Q: What does vdW-DF2 give for GeH4 adsorbed on bare Al(111) (coverage 0.91 per nm², intact) (remark: the same calculation in r2SCAN+rVV10 missed its lab check)?
A: The energy of adsorption, negative when adsorption is favorable is -0.20 eV.

Q: What does transition-state theory on r²SCAN+rVV10 give for the reaction Zr(NMe2)4 → Zr(NMe2)3* + NMe2* (Zr(NMe2)4 = tetrakis(dimethylamido)zirconium) on bare (0001) face of ruthenium (1.01 nm² cell, gas at 10 Pa) (remark: this method missed its lab check on sticking probabilities; crowded by its periodic images; with estimated vibrations)?
A: The log10 A (s⁻¹), reaction from the adsorbed state, 250 °C is 13.2 and the log10 of the first-order rate constant for reaction of the adsorbed species, in s⁻¹, at 250 °C is 6.4.

Task: estimate the harmonic transition-state theory on RPBE//rev-vdW-DF2 result for the elementary step AlHF* → AlF* + H* on the Al-terminated (110) surface of γ-TiAl (remark: no saddle was found on the path).
Answer: lg(k<sub>fwd</sub>/s⁻¹) at 200 °C 11.7, lg(k<sub>fwd</sub>/s⁻¹) at 300 °C 12.1, lg(k<sub>fwd</sub>/s⁻¹) at 400 °C 12.4 and log10 of the reverse rate coefficient in s⁻¹ per surface site at 300 °C, for unit coverages of the reacting species 8.5

Task: estimate the HSE06 result for a substitutional zinc atom (Zn<sub>Si</sub>) in Si-I (charge 0, spin 1, about C3v symmetry, nucleus: Si with 4 Si at 2.35 to 2.36 Å, 6.01 Å from the atom with the most spin, mean of 3 alike) (remark: the ground state is unsure; sensitive to the k-mesh; the isotropic part lacks core polarization).
Answer: ²⁹Si Fermi contact term -3.78 MHz and anisotropic part b of the silicon-29 hyperfine interaction (where A∥ = a + 2b) -1.72 MHz

Task: estimate the RPBE//rev-vdW-DF2 result for the reaction SiClCH3* → CH3* + SiCl* on Si-terminated IrSi(011) (axes b < a < c) (remark: not checked against measurements).
Answer: energy change of the surface reaction, each species adsorbed on its own -0.07 eV

Task: estimate the r²SCAN on r²SCAN+rVV10 geometries result for intact adsorbed EtSH on amorphous HfO<sub>2</sub> with a surface OH density of 6.7 nm⁻² (coverage 0.84 per nm²) (remark: one small patch, and a learned potential made the glass).
Answer: adsorbate-induced vacuum level shift relative to the adsorbate-free surface -0.10 eV

Q: What does RPBE//r²SCAN+rVV10 give for the reaction N-H* + SiMe3(NEt2) → N-SiMe3* + HNEt2 (first ligand exchange) on β-Si3N4(0001) with 6.0 NH2 and 6.0 NH per nm² (1.50 nm² cell) (remark: r2SCAN+rVV10 missed its lab check on barriers; a higher saddle may lie on the way; the by-product is still bonded)?
A: The E<sub>b</sub>,rev referenced to the adsorbed products is -0.07 eV.

Q: What does rev-vdW-DF2 give for interstitial O in the subsurface of Si-terminated Mo<sub>3</sub>Si(110) (1.5 O atoms/nm², most stable site up to 2.15 Å deep)?
A: The height h of O above the top atoms of the bare surface is -0.78 angstrom, the O–Mo nearest-neighbour distance is 1.99 angstrom and the QTAIM charge of O is -1.16 e.

Q: What does GGA-PBEsol give for a 4-atom Mo cluster on α-cristobalite SiO2(101) with 4.9 NH2 per nm² (lowest form found, unreacted with the surface) (remark: the same calculation in r2SCAN+rVV10 missed its lab check; the surface is metastable, as it has a lower form)?
A: The E<sub>b</sub>/n relative to isolated adatoms (positive = attractive) is 3.35 eV, the E/atom above the bulk metal is 3.36 eV, the per-atom atomisation energy of the adsorbed cluster into gas-phase atoms, leaving the clean slab is 3.76 eV and the reaction energy for dissociation into adsorbed fragments of 2 and 2 atoms is 3.04 eV.

Task: estimate the r²SCAN result for an O atom (bonded to 2 In and 2 Zn; 2.81 Å from the defect) at interstitial H (charge +1; as a hydroxyl; nearest metals Zn at 2.2 Å, Zn at 2.4 Å, Zn at 2.7 Å, In at 2.7 Å and In at 2.9 Å) in amorphous InGaZnO<sub>4</sub> (a-InGaZnO<sub>4</sub>) (remark: not checked against measurements; a learned potential made the glass; without the cell's charged background, about 0.2 eV higher per unit of positive charge; with the core hole its sign may differ).
Answer: O 1s binding energy shift without final-state effects, relative to the O average in the defect-free film 0.01 eV and initial-state ΔBE(O 1s) vs. the same atom without the defect 0.10 eV

Task: estimate the ωB97M-V//PBE0-D3(BJ) result for gaseous As(OH).
Answer: spin multiplicity 2S+1 of the electronic ground state 3

Q: What does RPBE give for oxygen displaced off-center from the rhenium lattice site in Re<sub>2</sub>Al (space group I4/mmm, no. 139) (remark: not checked against measurements)?
A: The defect formation energy relative to the lowest-energy O site at the Re-rich limit where a native defect becomes spontaneous is 1.28 eV, the defect formation energy relative to the lowest-energy O site at the Al-rich limit where a native defect becomes spontaneous is 0.41 eV and the formation energy relative to the most stable O site, at the midpoint of the chemical potential range is 0.85 eV.

Task: estimate the r²SCAN result for an In atom (with a share of the trapped electrons; neighbours O at 2.07, 2.17 and 2.32 Å; nearest metal Zn at 2.65 Å; 2.45 Å from the defect) at interstitial H (charge -1; as a hydroxyl; nearest metals In at 2.4 Å, In at 2.5 Å, In at 2.6 Å, In at 2.9 Å and In at 3.1 Å) in amorphous In-Ga-Zn oxide (In:Ga:Zn = 10:1:1) (remark: such values missed their lab check, which had only other elements; a learned potential made the glass; it may ionize in a larger cell; metals trap two of the electrons, and in HSE06 such forms are almost never as stable as charge +1).
Answer: C_Q(¹¹⁵In) 305 MHz and asymmetry parameter of the nuclear quadrupole interaction 0.75

Task: estimate the LDA result for h-BN-like AlN with 33.3% Dy substitution on the cation sublattice, layers constrained to be planar (stress-free, one quasi-random Al32Dy16N48 cell) (remark: not checked against measurements).
Answer: E − E<sub>wz</sub> 186.1 meV per formula unit

Task: estimate the r²SCAN with HSE06 band edges result for a molybdenum substitutional on niobium (Mo<sub>Nb</sub>) in B-Nb<sub>2</sub>O<sub>5</sub> (with the pure elements as reservoirs) (remark: not checked against measurements).
Answer: E<sub>form</sub> (E<sub>F</sub> at midgap) 2.07 eV and thermodynamically stable charge state at E<sub>F</sub> = E<sub>VBM</sub> + E<sub>g</sub>/2 1 e

Q: What does PBE0-D3(BJ)//ωB97X-D3(BJ) give for gaseous MgH(NHMe) (name: hydrido(methylamido)magnesium) (remark: not checked against measurements)?
A: The IE_v is 7.90 eV, the adiabatic ionisation potential (AIP) is 7.61 eV, the adiabatic EA is 0.32 eV and the anion vertical detachment energy is 0.82 eV.

Q: What does DD-RSH-CAM give for potassium in an interstitial position (K<sub>i</sub>) in molybdenite (MoS<sub>2</sub>) (space group P6<sub>3</sub>/mmc, no. 194) (remark: a lower state may be missing; this method missed its lab check)?
A: The max. stable charge state q is 1 e and the lowest thermodynamically stable charge state is 0.00 e.

Task: estimate the a mean-field microkinetic model on rev-vdW-DF2 (worse than guessing on published processes) result for thermal Mo ALD on Mo(110) (Mo(acac)3 + SiH<sub>4</sub>) (doses: 10 Pa for 2 s then 100 Pa for 10 s, with 5 s purges, acac: acetylacetonate) (remark: this model missed its lab check; the precursor already loosens a ligand as it lands; the model has no sink for the precursor's carbon, so any that stays limits growth; no growth of Mo, with solid Si favoured; that may be false, as this functional puts deposition too far uphill).
Answer: net growth per cycle (GPC) of Mo at 100 °C 0.00 atoms/nm², net growth per cycle (GPC) of Mo at 200 °C 0.00 atoms/nm², net growth per cycle (GPC) of Mo at 300 °C 0.00 atoms/nm² and net growth per cycle (GPC) of Mo at 400 °C 0.00 atoms/nm²

Task: estimate the PBEsol ΔSCF on HSE06 geometries result for an O atom (bonded to 2 Sn at 1.95 to 1.97 Å with an angle of 134°; 3.1 Å into the rutile SnO2 from the interface) in a stack of amorphous SiO2 on rutile SnO2(101) (remark: atoms' shifts narrowly missed their lab check; one small model of the interface).
Answer: core-level O 1s binding-energy shift (relative to the mean line inside the rutile SnO2) -1.24 eV, initial-state part of the O 1s shift (relative to the mean line inside the rutile SnO2) -1.24 eV and final-state (screening) part of the O 1s shift (relative to the mean line inside the rutile SnO2) 0.00 eV

Q: What does GGA-PBEsol give for a molybdenum–vacancy defect pair (Mo<sub>Cu</sub>–V<sub>Cu</sub>) in Cu (space group Fm-3m, no. 225) (in the lowest form on its migration path) (remark: a rival form or path lies close; this method missed its lab check)?
A: The defect relaxation volume is 1.2 Å3.

Q: What does ωB97M-V//r²SCAN+rVV10 give for the reaction MoO2(acac)2 → MoO2(acac)* + acac* (with further changes of bonds; MoO2(acac)2 = bis(acetylacetonato)dioxomolybdenum) on amorphous MoO3 with 4.1 OH per nm² (a model of molybdenum's native oxide) (1.46 nm² cell) (remark: not checked against measurements; one patch of a glass that a learned potential made)?
A: The reaction energy from the separated reactants to the adsorbed products is -1.14 eV.

Q: What does HSE06+rVV10 on r²SCAN+rVV10 geometries give for one Ru atom on free-standing graphene with a divacancy whose 4 rim atoms are each terminated by one H (remark: not checked against measurements; a trap on the path costs more to leave; leaving the opening costs more)?
A: The activation energy for penetration of the sheet from the site where it lands is 0.29 eV.

Q: What does LAK on r²SCAN geometries give for an O atom (neighbours Ga at 1.85 Å (which has 4 O), Ga at 1.90 Å (4 O), Ga at 1.96 Å (5 O); 2.46 Å from the defect) at an O vacancy holding two H (charge +1; as two H on metals; the missing O was bonded to 1 In and 3 Ga; nearest metals Ga at 2.1 Å, Ga at 2.3 Å, In at 2.3 Å, Ga at 2.9 Å and In at 3.6 Å) in amorphous In-Ga oxide (In:Ga = 1:5) (remark: a learned potential made the glass; the structure isn't a minimum in HSE06; this form is never the stable one in HSE06)?
A: The ¹⁷O a<sub>iso</sub> is -26.9 MHz, the ¹⁷O hyperfine coupling A<sub>xx</sub> (smallest-magnitude principal value) is -12.9 MHz, the intermediate-magnitude principal component of the oxygen-17 hyperfine interaction is -13.5 MHz and the ¹⁷O hyperfine coupling A<sub>zz</sub> (largest-magnitude principal value) is -54.3 MHz.

Task: estimate the HSE06 result for indium vacancy with 2 incorporated hydrogen atoms near the interface of amorphous HfO<sub>2</sub> on amorphous In<sub>3</sub>GaZn<sub>2</sub>O<sub>8</sub> (3.2 Å into the amorphous In3GaZn2O8 from interface 1) (remark: one site in one model; a metastable level; the glass itself may hold the carrier; the passivant doesn't stay bonded at the defect; this method missed its lab check).
Answer: defect level (+1/0) above E<sub>V</sub> of a-In<sub>3</sub>GaZn<sub>2</sub>O<sub>8</sub> 1.26 eV

Task: estimate the r²SCAN-D4//ωB97X-D3(BJ) result for the gas-phase ion-pair formation e⁻ + GeH3(OtBu) → GeH2(OtBu)⁺ + H⁻ + e⁻ (remark: not checked against measurements).
Answer: minimum energy thermochemically required for the reaction at 0 K 9.72 eV

Task: estimate the ωB97X-D3(BJ) result for gaseous ZrF2(NMe2)2⁺ (doublet, cation of: bis(dimethylamido)difluorozirconium).
Answer: zero-point energy E<sub>ZP</sub> 4.541 eV

Task: estimate the PBEsol + a Boltzmann size-effect model result for C15 HfMo<sub>2</sub> (averaged over orientations, single crystal with fully diffuse surfaces) (remark: not checked against measurements; its bulk resistivity comes from a calculation that missed its lab check).
Answer: resistivity of a 5 nm wide square wire at 295 K 34.3 μΩ-cm, resistivity of a 10 nm wide square wire at 295 K 22.9 μΩ-cm, resistivity of a 20 nm wide square wire at 295 K 17.2 μΩ-cm and resistivity of a 50 nm wide square wire at 295 K 13.8 μΩ-cm

Q: What does transition-state theory on HSE06-D3(BJ)//r²SCAN+rVV10 give for the reaction O-H* + MoO2Cl2 → O-MoO2Cl* + HCl (first ligand exchange) on Si0.5Ge0.5(100), with OH on each dimer's Si and H on its Ge, on alternate sides of the row (1.22 nm² cell) (remark: r2SCAN+rVV10 missed its lab check on barriers; one random arrangement of the alloy)?
A: The log10(rate/s⁻¹) per free site from the gas at 1 Torr, 200 °C is 4.3, the log10(rate/s⁻¹) per free site from the gas at 1 Torr, 300 °C is 3.6, the log10(rate/s⁻¹) per free site from the gas at 1 Torr, 400 °C is 3.1, the log10 of the surface reaction rate constant in s⁻¹, starting from the adsorbed state, at 100 °C is 5.3, the log10 of the surface reaction rate constant in s⁻¹, starting from the adsorbed state, at 200 °C is 6.8 and the log10 of the surface reaction rate constant in s⁻¹, starting from the adsorbed state, at 300 °C is 7.9.

Q: What does r²SCAN-D4/SMD//B3LYP-D4 give for H<sub>3</sub>PO<sub>4</sub> attack on a Si(NH<sub>2</sub>)<sub>3</sub>-NHSi(CH<sub>3</sub>)<sub>3</sub> cluster representing SiCN with Si–N bond rupture in aqueous medium (3 further explicit waters, etchant at 1 mol/L, associative path) (remark: this method missed its lab check; in ωB97M-V/SMD it lies below a neighboring minimum, so is no barrier from that side)?
A: The free energy of the second transition state (2 hydrogen transfers) with respect to the isolated reactants at 25 °C is -32.7 kJ mol⁻¹ and the ΔG‡ for H transfer via TS3 measured from the separated reactants at 25 °C is -67.7 kJ mol⁻¹.

Task: estimate the rev-vdW-DF2 result for atomic F on the Al/Ir-terminated IrAl(110) surface (2.0 F atoms/nm², most stable site) (remark: this method missed its lab check on pure metals; has an imaginary mode, so a lower structure may lie near).
Answer: adsorption energy (F taken from gaseous HF minus ½ H2, negative if exothermic) -0.76 eV

Task: estimate the rev-vdW-DF2 result for Sn substituting for one Ni atom at a depth of 0.1 Å in Ni/Si-terminated NiSi(010) (axes b < a < c, Sn relaxes off the site) (remark: this method missed its lab check on pure metals; metastable, as a structure with a displaced host atom lies lower).
Answer: substitution energy (Sn taken from solid α-Sn, Ni returned to ferromagnetic solid Ni) 0.26 eV and impurity segregation energy, E(this site) − E(same site type 5.0 Å deep) -3.72 eV

Q: What does ωB97X-D3(BJ) give for gaseous GeCl3⁻ (singlet, anion of: trichlorogermyl radical)?
A: The vibrational wavenumber in the harmonic approximation (mode 1 out of 6, lowest first) is 125 cm⁻¹, the vibrational wavenumber in the harmonic approximation (mode 2 out of 6, lowest first) is 126 cm⁻¹, the vibrational wavenumber in the harmonic approximation (mode 3 out of 6, lowest first) is 163 cm⁻¹, the vibrational wavenumber in the harmonic approximation (mode 4 out of 6, lowest first) is 306 cm⁻¹, the vibrational wavenumber in the harmonic approximation (mode 5 out of 6, lowest first) is 306 cm⁻¹ and the vibrational wavenumber in the harmonic approximation (mode 6 out of 6, lowest first) is 348 cm⁻¹.